Calculated properties

orthorhombic K2CuSb (#63) | SOGGA | average volume per atom: 31 Å³ per atom
cubic FrTlCl3 (#225), (110) face, thickness t = 7.8 Å | PET-MAD-S 1.6+D3(BJ) (machine-learned potential) | specific surface energy: 0.2 J/m²
tetragonal YAgCu (#107), Sc replacing Y, 1/9 substitution | DFT (r2SCAN) | DOS within ~0.4 eV of E_F: 0.380 states/eV per atom
triclinic Ag2HgSnS2Se2 (#1) | DFT (PBEsol) | average volume per atom: 26 Å³ per atom